Hf4C2N [F222]; DFT (LDA) (remark: doubtful: it includes the strain energy of another functional's geometry); energy of mixing from Hf4N3 and Hf4C3 in the I4/mmm structure -21.09 meV/atom